Computed values

DFT-r2SCAN predicts that Sb migration by the vacancy mechanism in HfN (Fm-3m) (on N's site, paired with a vacancy of N) has a QTAIM charge of Sb in the ground-state configuration of -1.39 e, a m_Sb, lowest-energy state of 0 Bohr magnetons, a relaxation volume in the lowest-energy state of 22.8 Å³, a minimum Sb-Hf distance in the ground state of 2.55 Å and a minimum Sb-N distance in the ground state of 3.17 Å.

DFT-r2SCAN predicts that interstitial Sb (Sb_i) diffusion in Ti2CN (I41/amd, No. 141) (alloy with an ordered atomic arrangement) has a QTAIM charge of Sb in the ground-state configuration of -0.35 e, a m_Sb, lowest-energy state of 0 Bohr magnetons, a relaxation volume in the lowest-energy state of 28.5 Å³, a minimum Sb-C distance in the ground state of 2.10 Å and a minimum Sb-Ti distance in the ground state of 2.41 Å.

DFT-r2SCAN predicts that Sb-for-Ni substitution in amorphous Ni55W45 (arithmetic mean over sites) (remark: a learned potential made the glass) has a Bader partial charge of antimony of -0.08 e, a volume enclosed by the zero-flux surfaces around Sb of 16.9 Å³, a magnetic moment of the antimony atom, m(Sb) of 0 Bohr magnetons and a nearest-neighbour distance from Sb of 2.42 Å.

DFT-r2SCAN gives Sb migration by the vacancy mechanism in OsAl (Pm-3m) (on Os's site, paired with a vacancy of Os) a QTAIM charge of Sb in the ground-state configuration of -0.69 e, a m_Sb, lowest-energy state of 0 Bohr magnetons, a relaxation volume in the lowest-energy state of 8.1 Å³, a minimum Sb-Al distance in the ground state of 2.73 Å and a minimum Sb-Os distance in the ground state of 2.81 Å.

DFT-r2SCAN predicts that Sb-for-Ta substitution in amorphous Ta4N5 (arithmetic mean over sites) (remark: a learned potential made the glass) has a Bader partial charge of antimony of 0.97 e, a volume enclosed by the zero-flux surfaces around Sb of 18.2 Å³, a magnetic moment of the antimony atom, m(Sb) of 0 Bohr magnetons and a nearest-neighbour distance from Sb of 2.07 Å.